First-principles data

Compound & Space group & System & Method & Remark & Result \\
\hline
(-111)-oriented monoclinic HfO2 after surface hydroxylation (2.3 × 10¹⁴ terminal and 2.3 × 10¹⁴ bridging OH groups/cm²) & - & surface Hf atom (bonded to 6 O, and to O of the adsorbate; 1.6 Å below the adsorbate-free surface's top heavy atom) beside the adsorbed product of the step O-Sn(NMe2)3* + H2O → O-Sn(NMe2)2(OH)* + HNMe2 (earlier: Sn(NMe2)4 binds at O-H and loses NMe2 as HNMe2), coverage = 0.76/nm2 & r²SCAN on r²SCAN+rVV10 geometries & the product may have lower forms & Bader effective charge of hafnium in the ground state 2.68 e; Bader charge of Hf with the core hole (hole charge included) 2.83 e \\
Ru2Al3 & I4/mmm & Hf on Ru's site & r²SCAN & - & net Bader charge of hafnium 1.08 e; local magnetic moment on Hf 0 μB; relaxation volume 10.9 Å^3; nearest Hf–Ru separation 2.62 Å; nearest Hf–Al separation 2.76 Å \\